Calculated properties

zeta′-Au5Sn, Re replacing Au (next to 10 Au and 2 Sn), 1 out of 20; PBEsol; N(E) within ~0.4 eV of E_F 0.400 states/eV per atom
MgPt2Ga (#123), neutral antisite Mg on the Pt sublattice, 32 atoms/cell; HLE17; N(E) within ~0.4 eV of E_F 0.331 states/eV per atom
Na5HCl2F2 (#12); PBEsol; formation enthalpy -1.80 eV per atom
Ni12ZnSb3 (#123), Ag replacing Ni (site 3 of 5), with 8.33% silver; LDA; N(E) within ~0.4 eV of E_F 0.803 states/eV per atom
Ti4C3Bi (#194), N replacing C (site 1 of 2), with 16.7% nitrogen; LDA; N(E) within ~0.4 eV of E_F 0.517 states/eV per atom
GaAl2PSb2 (#8), (010) slab, d_slab = 10.5 Å; WC (remark: doubtful: it includes the strain energy of another functional's geometry); surface energy per unit area 0.65 J/m²
Sc2PbZrO6 (#146), neutral antisite Zr on the Sc sublattice (site 1 of 2), supercell size: 70 atoms, reference: pure elements; SevenNet-l3i5 (machine-learned potential); E_form 0.62 eV
V2CGe (P63/mmc), (11-20) surface, 5.9 Å film; r2SCAN+D3(BJ)-ATM; surface energy per unit area 2.81 J/m²
IrO2 (#136), (100) slab, d_slab = 6.7 Å; PBEsol (remark: doubtful: the cells may differ in a second way, such as a distortion that only some of them made, so their differences needn't come from the stated change); electron work function 6.25 eV
Nb2W3Mo4 (#164), (0001) slab, d_slab = 16.6 Å; mBEEF; N(E) within ~0.2 eV of E_F 0.611 states/eV per atom
ZrGeSSe3 (#1); LDA (VWN); N(E) within ~0.4 eV of E_F 0.224 states/eV per atom
Cu2CdSnS2Se2 (#42), Ga replacing Sn, 1 out of 4; optB86b-vdW (remark: doubtful: it includes the strain energy of another functional's geometry); ΔE_sub -0.52 eV
Nb5BGe3 (P63/mcm); AM05; N(E) within ~0.4 eV of E_F 0.497 states/eV per atom
Ta2PdS6 (#12), Ge replacing S (site 3 of 3), 1 out of 18; r2SCAN-L; N(E) within ~0.4 eV of E_F 0.231 states/eV per atom
HP-Bi2O3 (#159); r2SCAN; unit-cell parameter a 7.803 Å; cell length c 6.085 Å
Ti2RhSi2 (#12), (001) slab, d_slab = 7.9 Å; LDA; N(E) within ~0.2 eV of E_F 1.089 states/eV per atom
CaPb4S5 (#71), (100) slab, d_slab = 8.3 Å; HSEsol; calculated energy band gap 2.21 eV
Hf2TiCrN4 (I-4m2), Fe substituting for Cr, 1 in 4; r2SCAN; unit-cell parameter a 4.408 Å; cell length c 8.748 Å; ⟨d_NN⟩ (dopant site, 6-fold coordination) 2.243 Å; relative change in mean atomic volume -0.029 %
Y3Sc7 (C2/m), (010) surface, 7.0 Å film; PBEsol; electron work function 3.06 eV
Sr2PtZn (#38); r2SCAN-L (remark: doubtful: it includes the strain energy of another functional's geometry); formation enthalpy -0.64 eV per atom
Ta4W3Ru (#47), neutral vacant Ta site (next to 8 W), supercell size: 32 atoms, reference: pure elements; PBEsol; E_form 5.36 eV
SnGe2 (#141), (001) slab, 9.0 Å layer with hydrogen surface passivation; r2SCAN; E_vac − E_VBM 4.72 eV
Co3N (#182), As replacing N, with 25% arsenic; PBEsol+DMFT; max. long-lived d moment (PM state) 0.821 μ_B; highest instantaneous on-site magnetic moment of the d electrons 1.628 μ_B
Au4GaSnSb2 (I4/mmm), (100) surface, 14.0 Å film; r2SCAN; mean nearest-neighbour distance 2.731 Å; extent of the slab's atomic coordinates along the surface normal 11.47 Å; shortest nearest-neighbor distance 2.644 Å
Sr2As (#139), (100) slab, d_slab = 4.8 Å; r2SCAN; calculated energy band gap 0.00 eV
BeZnSe2 (#31), (110) slab, d_slab = 10.2 Å; HSE06; surface energy per unit area 0.87 J/m²
TiTaNbRu3 (P4mm), (110) surface, 6.5 Å film; PET-MAD-S 1.6 (machine-learned potential); surface energy per unit area 2.44 J/m²
A15 Mo3Si (Pm-3n), W substituting for Si, 1 in 8; rev-vdW-DF2; N(E) within ~0.4 eV of E_F 0.580 states/eV per atom
LaAu3Ge (#8), (010) slab, d_slab = 13.0 Å; HSE06; calculated energy band gap 0.00 eV
La2Al4SnSi3 (#38); r2SCAN; formation enthalpy -0.35 eV per atom
Cs2AgPbCl6 (#225); LDA; formation enthalpy -1.53 eV per atom
Ru2Si (#12), (100) slab, d_slab = 14.6 Å; PBEsol; electron work function 4.24 eV